{"formula": "bare Mo(110)", "case": "reaction RuCpEt(CO)2 → C9H9O2Ru* + H* (by C-H scission; RuCpEt(CO)2 = dicarbonyl(cyclopentadienyl)(ethyl)ruthenium), 1.12 nm² cell", "xc": "rev-vdW-DF2//r2SCAN+rVV10", "remark": "not checked against measurements", "ΔE_rxn (separated reactants → adsorbed products) [eV]": -4.46}
{"formula": "glassy phosphosilicate network of composition Si32P4O74 with 0.125 P atoms per Si", "case": "reaction Si-O + HCl → Si-Cl + H-O of one molecule with one Si-O bond, at a typical Si–O–Si linkage of 156°, breaking bond 1.63 Å, target Si bonded to 4 O, leaving O to 2 Si", "xc": "r2SCAN+rVV10", "remark": "this method missed its lab check on reaction energies; the glass is a bond-switching model", "ΔEr with respect to the isolated gas molecule and the empty glass host (exothermic if < 0) [eV]": 0.60}
{"formula": "methylated amorphous SiO2 (a model of SiOCH), with 2.8 Si-CH3 and 1.4 OH per nm²", "case": "reaction O-[C3H9Si]* + Si2Cl6 → O-Si(SiCl3)Cl2* + [C3H9Si]Cl at a full inhibitor layer of (dimethylamino)trimethylsilane (bound by SiMe3(NMe2) + H* → SiC3H9* + C2H7N; 0.7 per nm²), 1.45 nm² cell", "xc": "ωB97M-V//r2SCAN+rVV10", "remark": "not checked against measurements; one patch of a glass that a learned potential made; the slab may have a lower form", "ΔE_rxn (separated reactants → adsorbed products) [eV]": -0.74, "energy of the separated products relative to the separated reactants [eV]": -0.38}
{"formula": "the reaction NH* + O* → OH* + N* on Al/Ir-terminated IrAl(110)", "xc": "RPBE//rev-vdW-DF2", "remark": "not checked against measurements", "ΔE of reaction with adsorbates at infinite separation [eV]": 0.86}
{"formula": "bond scission in Ta(HBr)NBr2* to give TaNBr2* and HBr* on the N-terminated ε-TaN(10-11) slab", "xc": "optB88-vdW//rev-vdW-DF2", "remark": "this method puts whole depositions too far uphill", "ΔE of reaction with adsorbates at infinite separation [eV]": -0.72}
{"formula": "*RuCl4 + *AlCl2 → *AlCl3 + *RuCl3 on Al-terminated RuAl(100)", "xc": "optB88-vdW//rev-vdW-DF2", "remark": "this method puts whole depositions too far uphill; a bond is so stretched that an adsorbate may be little more than its pieces", "ΔE of reaction with adsorbates at infinite separation [eV]": -0.75}
{"formula": "loss of one H atom from adsorbed CH3CHCH3 to the surface, forming CH3CCH3* and H*, on Si-terminated TiSi2 (C54) (111)", "xc": "r2SCAN+rVV10//rev-vdW-DF2", "remark": "not checked against measurements", "ΔE of reaction with adsorbates at infinite separation [eV]": 0.66}
{"formula": "the reaction MoOCl4* + SiH3* → MoOCl3* + SiH3Cl* on Mo/Si-terminated tetragonal MoSi2(110)", "xc": "rev-vdW-DF2", "remark": "this method puts whole depositions too far uphill", "ΔE of reaction with adsorbates at infinite separation [eV]": -0.64}